Computed values

| Formula | Symmetry | System | Method | Largest lasting moment of a d shell in the paramagnet [μB] | Largest instantaneous moment of a d shell [μB] | Mass enhancement of the quasiparticles |
|---|---|---|---|---|---|---|
| Ir₅Fe | Cmmm, orthorhombic | under uniaxial strain of +1.2% in the [100] direction | PBEsol+DMFT | 1.335 | 2.233 | 1.632 |